r²SCAN on HSE06 geometries predicts that Sn on Hf's site next to Ti on Hf's site in monoclinic HfO2 (P21/c) (charge +1, spin 1/2, about C1 symmetry, nucleus: O with 1 Sn at 2.03 Å and 2 Hf at 2.07 to 2.18 Å, 2.8 Å from the atom with the most spin) (remark: in a test radical the isotropic part was over 25% off the all-electron value) has a ¹⁷O isotropic hyperfine coupling constant of -5.71 MHz and an anisotropic ¹⁷O hyperfine coupling constant b (A∥ = a + 2b) of -6.95 MHz.

PBEsol on HSE06 geometries gives the B_Si–Vac_O pair in HfSiO₄ (I4₁/amd) (charge +2, spin 1/2, about Cs symmetry, nucleus: O with 1 B at 1.34 Å and 2 Hf at 2.19 to 2.31 Å, 2.39 Å from the atom with the most spin, mean of 2 alike) a ¹⁷O isotropic hyperfine coupling constant of -3.54 MHz, an anisotropic ¹⁷O hyperfine coupling constant b (A∥ = a + 2b) of -14.5 MHz, a ¹⁷O nuclear quadrupole coupling e²Qq/h of -2.30 MHz and a net unpaired spin inside the atomic Voronoi polyhedron of 0.089 electrons.

DD-PBE0 on HSE06 geometries predicts that the N_O–Vac_Al pair in θ-Al₂O₃ (C2/m) (charge 0, spin 1, on the Al site with 4 O at a mean 1.77 Å and the O site with 3 Al at a mean 1.83 Å, about Cs symmetry, nucleus: O with 3 Al at 1.76 to 1.89 Å, 2.35 Å from the atom with the most spin, mean of 2 alike) has a ¹⁷O isotropic hyperfine coupling constant of -12.6 MHz, an anisotropic ¹⁷O hyperfine coupling constant b (A∥ = a + 2b) of -4.22 MHz, a ¹⁷O nuclear quadrupole coupling e²Qq/h of 3.16 MHz and a net unpaired spin inside the atomic Voronoi polyhedron of 0.049 electrons.

r²SCAN on HSE06 geometries gives the Sr_Zr–Ta_Zr pair in monoclinic ZrO₂ (charge -2, spin 1/2, about C1 symmetry, nucleus: O with 1 Zr at 1.99 Å, 1 Ta at 2.00 Å and 1 Sr at 2.44 Å, 2.0 Å from the atom with the most spin) (remark: in a test radical the isotropic part was over 25% off the all-electron value) a ¹⁷O isotropic hyperfine coupling constant of 2.99 MHz and an anisotropic ¹⁷O hyperfine coupling constant b (A∥ = a + 2b) of -1.60 MHz.

DFT-HSE06 gives the Ca_Ga–Si_Ga pair in beta-Ga₂O₃ (charge +1, spin 1/2, on the Ga site with 4 O at a mean 1.84 Å and the Ga site with 6 O at a mean 2.00 Å, about C1 symmetry, nucleus: O with 3 Ga at 1.84 to 1.96 Å, 2.84 Å from the atom with the most spin) a ¹⁷O isotropic hyperfine coupling constant of -9.29 MHz, an anisotropic ¹⁷O hyperfine coupling constant b (A∥ = a + 2b) of -8.02 MHz, a ¹⁷O nuclear quadrupole coupling e²Qq/h of 4.51 MHz, an electric field gradient asymmetry parameter of 0.47, a net unpaired spin inside the atomic Voronoi polyhedron of 0.044 electrons and a net s-electron spin within the atom's projector augmented-wave sphere of 0.002 electrons.

PBEsol on HSE06 geometries predicts that the Ta_Hf–Y_Zr pair in ordered Hf₀.₅Zr₀.₅O₂ (Pc) (polar orthorhombic phase, Hf and Zr in alternate (001) planes, charge -1, spin 1/2, about C1 symmetry, nucleus: O with 1 Hf at 2.09 Å, 2 Zr at 2.17 to 2.21 Å and 1 Ta at 2.27 Å, 2.27 Å from the atom with the most spin) has a ¹⁷O isotropic hyperfine coupling constant of 0.82 MHz, an anisotropic ¹⁷O hyperfine coupling constant b (A∥ = a + 2b) of -3.57 MHz, a ¹⁷O nuclear quadrupole coupling e²Qq/h of -0.67 MHz and a net unpaired spin inside the atomic Voronoi polyhedron of 0.039 electrons.

DD-PBE0 on HSE06 geometries gives the Hf_Si–Zr_Si pair in alpha-quartz SiO₂ (P3₂21) (charge -1, spin 1/2, about C1 symmetry, nucleus: O with 2 Si at 1.61 to 1.62 Å, 3.58 Å from the atom with the most spin) (remark: a lower, rearranged state exists) a ¹⁷O isotropic hyperfine coupling constant of -13.1 MHz, an anisotropic ¹⁷O hyperfine coupling constant b (A∥ = a + 2b) of -1.10 MHz, a ¹⁷O nuclear quadrupole coupling e²Qq/h of -5.36 MHz and a net unpaired spin inside the atomic Voronoi polyhedron of 0.028 electrons.

r²SCAN on HSE06 geometries predicts that the Li_Zn–Zn_Ga pair in InGaZnO₄ (P2/m) (Ga and Zn ordered in rows, charge +1, spin 3/2, about C1 symmetry, nucleus: O with 1 Ga at 1.91 Å, 1 Li at 1.97 Å and 1 Zn at 2.03 Å, with the most spin) (remark: in a test radical the isotropic part was over 25% off the all-electron value) has a ¹⁷O isotropic hyperfine coupling constant of -30.5 MHz and an anisotropic ¹⁷O hyperfine coupling constant b (A∥ = a + 2b) of -37.0 MHz.

r²SCAN on HSE06 geometries predicts that the N_O–Y_Ti pair in anatase (TiO₂) (charge +1, spin 1/2, about Cs symmetry, nucleus: O with 1 N at 1.34 Å and 3 Ti at 2.03 to 2.66 Å, 1.34 Å from the atom with the most spin) (remark: in a test radical the isotropic part was over 25% off the all-electron value) has a ¹⁷O isotropic hyperfine coupling constant of -45.7 MHz and an anisotropic ¹⁷O hyperfine coupling constant b (A∥ = a + 2b) of -51.3 MHz.

DFT-HSE06 gives the Al_Sn–Al_Sn pair in rutile SnO₂ (P4₂/mnm) (charge 0, spin 1, about C1 symmetry, nucleus: O with 1 Al at 2.11 Å and 2 Sn at 2.23 to 2.26 Å, 2.78 Å from the atom with the most spin) a ¹⁷O isotropic hyperfine coupling constant of -27.3 MHz, an anisotropic ¹⁷O hyperfine coupling constant b (A∥ = a + 2b) of -64.7 MHz, a ¹⁷O nuclear quadrupole coupling e²Qq/h of -13.1 MHz, an electric field gradient asymmetry parameter of 0.07, a net unpaired spin inside the atomic Voronoi polyhedron of 0.901 electrons and a net s-electron spin within the atom's projector augmented-wave sphere of 0.013 electrons.